Simulation summary

[HSE06 hybrid DFT] Si-I, In_Si–Te_Si complex, charge 0, spin 1/2, about C3v symmetry, nucleus: Si with 3 Si at 2.33 to 2.34 Å and 1 Te at 2.61 Å, with the most spin, mean of 3 alike (remark: the cell is far too small for this state; the isotropic part lacks core polarization): smallest-magnitude principal value of the ²⁹Si hyperfine tensor = -3.40 MHz, ²⁹Si hyperfine parameter A_2 (principal values ordered by magnitude) = -3.56 MHz, largest-magnitude principal component of A(²⁹Si) = -29.2 MHz